DFT results

| Formula | Case | Method | Remark | Result |
|---|---|---|---|---|
| low-density non-crystalline InGaZnO$_4$ (mass density 5.53 g/cm³) | O atom (bonded to 1 In, 1 Ga and 1 Zn; 3.28 Å from the defect) at an O vacancy holding two H (charge +2; as one H on metal and a hydroxyl; the missing O was bonded to 3 In and 1 Ga; nearest metals Ga at 1.9 Å, In at 2.3 Å, In at 2.4 Å, In at 2.6 Å and In at 3.5 Å) | LAK on r²SCAN geometries | such values missed their lab check; a learned potential made the glass; includes a lasting rearrangement of the glass | ¹⁷O quadrupolar coupling constant C_Q 3.69 MHz |
| amorphous Ga-Zn oxide (Ga:Zn = 2:1) | O atom (bonded to 1 Ga and 2 Zn; 3.50 Å from the defect) at interstitial H (charge +1; as a hydroxyl; nearest metals Zn at 2.3 Å, Ga at 2.4 Å, Zn at 2.6 Å, Zn at 2.8 Å and Ga at 3.1 Å) | r²SCAN | such values missed their lab check; a learned potential made the glass; the sign means little, as η is near 1 | ¹⁷O quadrupolar coupling constant C_Q -3.50 MHz; EFG asymmetry parameter η 0.99 |
| amorphous oxide with a metal composition of In:Ga:Zn = 1:3:2 | O atom (bonded to 1 In and 3 Zn; 3.99 Å from the defect) at interstitial H (charge +1; as a hydroxyl; nearest metals Zn at 2.4 Å, Zn at 2.5 Å, In at 2.6 Å, Zn at 2.7 Å and Zn at 3.0 Å) | HSE06 on r²SCAN geometries | such values missed their lab check; a learned potential made the glass | ¹⁷O quadrupolar coupling constant C_Q -3.33 MHz |
| amorphous oxide with a metal composition of In:Ga:Zn = 5:1:3 | O atom (bonded to 2 In and 1 Zn at 1.94 to 2.10 Å), defect-free, quenched sample 3 | HSE06 on r²SCAN geometries | such values missed their lab check; a learned potential made the glass | ¹⁷O quadrupolar coupling constant C_Q 5.57 MHz |
| a-In-Ga-O (cation ratio In:Ga = 1:1) | O atom (bonded to 1 In and 2 Ga; 3.88 Å from the defect) at interstitial H (charge -1; as H on metal; nearest metals Ga at 1.7 Å, In at 2.0 Å, Ga at 2.7 Å, In at 3.3 Å and In at 3.3 Å) | LAK on r²SCAN geometries | such values missed their lab check; a learned potential made the glass; usually not the lowest form at this charge | ¹⁷O quadrupolar coupling constant C_Q 5.53 MHz |
| amorphous In-Ga-Zn oxide (In:Ga:Zn = 1:1:2) | O atom (bonded to 1 In, 1 Ga and 2 Zn at 1.91 to 2.15 Å) (the higher in coupling of 2 such), defect-free, quenched sample 4 | r²SCAN with semicore states | such values missed their lab check; a learned potential made the glass | ¹⁷O quadrupolar coupling constant C_Q 2.45 MHz |
| amorphous oxide with a metal composition of In:Ga:Zn = 3:1:2 | O atom (bonded to 1 Ga and 3 Zn at 1.84 to 2.16 Å), defect-free, quenched sample 4 | r²SCAN | such values missed their lab check; a learned potential made the glass | ¹⁷O quadrupolar coupling constant C_Q -3.66 MHz; EFG asymmetry parameter η 0.25 |
| amorphous oxide with a metal composition of In:Ga:Zn = 3:1:1 | O atom (bonded to 4 In and 1 Zn; 3.76 Å from the defect) at interstitial H (charge -1; as a hydroxyl; nearest metals Zn at 2.3 Å, Zn at 2.4 Å, Ga at 2.5 Å, Ga at 2.6 Å and In at 2.6 Å) | LAK on r²SCAN geometries | such values missed their lab check; a learned potential made the glass; it may ionize in a larger cell; metals trap two of the electrons, and in HSE06 such forms are almost never as stable as charge +1 | ¹⁷O quadrupolar coupling constant C_Q -2.45 MHz |
| amorphous oxide with a metal composition of In:Ga:Zn = 4:1:1 | O atom (bonded to 2 In, 1 Ga and 1 Zn at 2.00 to 2.30 Å), defect-free, quenched sample 3 | r²SCAN | such values missed their lab check; a learned potential made the glass | ¹⁷O quadrupolar coupling constant C_Q 1.67 MHz; EFG asymmetry parameter η 0.85 |
| a-In-Zn-O (cation ratio In:Zn = 5:1) | O atom (bonded to 4 In; 2.92 Å from the defect) at an O vacancy holding two H (charge 0; as two H on metals; the missing O was bonded to 3 In; nearest metals In at 2.0 Å, In at 2.1 Å, In at 2.3 Å, In at 2.8 Å and In at 3.3 Å) | r²SCAN | such values missed their lab check; a learned potential made the glass; the sign means little, as η is near 1 | ¹⁷O quadrupolar coupling constant C_Q 1.21 MHz; EFG asymmetry parameter η 0.95 |
| a-Ga-Zn-O (cation ratio Ga:Zn = 5:1) | O atom (bonded to 3 Ga; 2.51 Å from the defect) at interstitial H (charge -1; as H on metal; nearest metals Ga at 1.7 Å, Ga at 2.0 Å, Ga at 2.2 Å, Ga at 2.7 Å and Ga at 2.9 Å) | r²SCAN | such values missed their lab check; a learned potential made the glass; usually not the lowest form at this charge | ¹⁷O quadrupolar coupling constant C_Q 4.80 MHz; EFG asymmetry parameter η 0.81 |
| amorphous oxide with a metal composition of In:Ga:Zn = 5:1:6 | O atom (bonded to 2 In, 1 Ga and 1 Zn; 3.32 Å from the defect) at an O vacancy (charge +2; the missing O was bonded to 4 In; nearest metals In at 1.8 Å, In at 2.2 Å, In at 2.2 Å, In at 2.8 Å and In at 3.6 Å) | LAK on r²SCAN geometries | such values missed their lab check; a learned potential made the glass; includes a lasting rearrangement of the glass | ¹⁷O quadrupolar coupling constant C_Q -3.20 MHz |
| amorphous oxide with a metal composition of In:Ga:Zn = 4:2:3 | O atom (bonded to 2 In and 1 Ga; 2.56 Å from the defect) at an O vacancy (charge +2; the missing O was bonded to 2 In and 2 Ga; nearest metals Ga at 2.3 Å, In at 2.3 Å, Ga at 2.6 Å, In at 2.6 Å and In at 3.4 Å) | HSE06 on r²SCAN geometries | such values missed their lab check; a learned potential made the glass | ¹⁷O quadrupolar coupling constant C_Q 5.19 MHz |
| a-Ga$_2$O$_3$ | O atom (bonded to 3 Ga at 1.86 to 1.89 Å) (the 3rd highest in coupling of 3 such), defect-free, quenched sample 1 | HSE06 on r²SCAN geometries | such values missed their lab check; a learned potential made the glass | ¹⁷O quadrupolar coupling constant C_Q 5.63 MHz |
| a-In-Zn-O (cation ratio In:Zn = 2:1) | O atom (neighbours Zn at 1.96 Å (which has 4 O), In at 2.12 Å (4 O), In at 2.19 Å (6 O), In at 2.56 Å (6 O); 2.78 Å from the defect) at an O vacancy holding one H (charge +1; as H on metal; the missing O was bonded to 3 In; nearest metals In at 1.8 Å, In at 2.1 Å, In at 3.5 Å, In at 3.6 Å and In at 3.6 Å) | LAK on r²SCAN geometries | such values missed their lab check; a learned potential made the glass; includes a lasting rearrangement of the glass | ¹⁷O quadrupolar coupling constant C_Q -2.75 MHz; EFG asymmetry parameter η 0.19 |
| a-In-Ga-O (cation ratio In:Ga = 3:1) | O atom (bonded to 4 In at 2.09 to 2.24 Å), defect-free, quenched sample 4 | LAK on r²SCAN geometries | such values missed their lab check; a learned potential made the glass | ¹⁷O quadrupolar coupling constant C_Q 1.70 MHz |
| amorphous Ga-Zn oxide (Ga:Zn = 1:2) | O atom (of a hydroxyl; neighbours Zn at 1.89 Å (which has 4 O), Zn at 2.13 Å (6 O); H at 0.967 Å; 0.97 Å from the defect) at interstitial H (charge -1; as a hydroxyl; nearest metals Ga at 2.3 Å, Zn at 2.3 Å, Zn at 2.4 Å, Zn at 2.6 Å and Zn at 2.7 Å) | r²SCAN | such values missed their lab check; a learned potential made the glass; metals trap two of the electrons, and in HSE06 such forms are almost never as stable as charge +1; includes a lasting rearrangement of the glass | ¹⁷O quadrupolar coupling constant C_Q -6.08 MHz; EFG asymmetry parameter η 0.74 |
| amorphous oxide with a metal composition of In:Ga:Zn = 10:1:1 | O atom (neighbours Ga at 1.87 Å (which has 4 O), In at 2.11 Å (4 O), In at 2.15 Å (5 O); 2.5 Å from the defect) at an O vacancy (charge 0; the missing O was bonded to 3 In; nearest metals In at 1.8 Å, In at 2.3 Å, In at 2.3 Å, In at 3.1 Å and In at 3.6 Å) | HSE06 on r²SCAN geometries | such values missed their lab check; a learned potential made the glass; it may ionize in a larger cell | ¹⁷O quadrupolar coupling constant C_Q 3.80 MHz; EFG asymmetry parameter η 0.54 |
| a-In-Zn-O (cation ratio In:Zn = 1:2) | O atom (bonded to 3 Zn; to 1 In and 3 Zn without the defect; 2.94 Å from the defect) at an O vacancy holding one H (charge +1; as H on metal; the missing O was bonded to 1 In and 2 Zn; nearest metals Zn at 1.9 Å, In at 2.0 Å, Zn at 2.0 Å, In at 3.2 Å and Zn at 3.3 Å) | LAK on r²SCAN geometries | such values missed their lab check; a learned potential made the glass | ¹⁷O quadrupolar coupling constant C_Q 3.31 MHz |
| a-Ga-Zn-O (cation ratio Ga:Zn = 1:5) | O atom (bonded to 2 Ga and 2 Zn; 3.24 Å from the defect) at an O vacancy (charge +2; the missing O was bonded to 4 Zn; nearest metals Zn at 2.4 Å, Zn at 2.5 Å, Zn at 2.5 Å, Zn at 2.7 Å and Zn at 3.6 Å) | HSE06 on r²SCAN geometries | such values missed their lab check; a learned potential made the glass | ¹⁷O quadrupolar coupling constant C_Q 3.12 MHz |
| amorphous In-Zn oxide (In:Zn = 1:5) | O atom (bonded to 1 In and 3 Zn; 3.15 Å from the defect) at interstitial H (charge +1; as a hydroxyl; nearest metals Zn at 2.5 Å, Zn at 2.5 Å, Zn at 2.6 Å, Zn at 2.7 Å and Zn at 2.8 Å) | LAK on r²SCAN geometries | such values missed their lab check; a learned potential made the glass; includes a lasting rearrangement of the glass | ¹⁷O quadrupolar coupling constant C_Q 2.32 MHz |
| amorphous oxide with a metal composition of In:Ga:Zn = 2:1:3 | O atom (bonded to 1 In, 1 Ga and 1 Zn at 1.82 to 2.17 Å), defect-free, quenched sample 2 | HSE06 on r²SCAN geometries | such values missed their lab check; a learned potential made the glass; the sign means little, as η is near 1 | ¹⁷O quadrupolar coupling constant C_Q 3.85 MHz |
| a-In-Zn-O (cation ratio In:Zn = 1:1) | O atom (bonded to 3 In; to 3 In and 1 Zn without the defect; 1.94 Å from the defect) at an O vacancy (charge +2; the missing O was bonded to 4 In; nearest metals In at 1.8 Å, In at 2.3 Å, In at 2.7 Å, In at 2.7 Å and In at 3.4 Å) | LAK on r²SCAN geometries | such values missed their lab check; a learned potential made the glass; the structure isn't a minimum in HSE06; includes a lasting rearrangement of the glass | ¹⁷O quadrupolar coupling constant C_Q 2.87 MHz |
| amorphous oxide with a metal composition of In:Ga:Zn = 1:3:6 | O atom (bonded to 1 In, 1 Ga and 2 Zn; 3.50 Å from the defect) at an O vacancy (charge +2; the missing O was bonded to 2 In, 1 Ga and 1 Zn; nearest metals In at 2.0 Å, Zn at 2.2 Å, Ga at 2.3 Å, In at 2.7 Å and Zn at 3.3 Å) | LAK on r²SCAN geometries | such values missed their lab check; a learned potential made the glass; includes a lasting rearrangement of the glass | ¹⁷O quadrupolar coupling constant C_Q -2.77 MHz |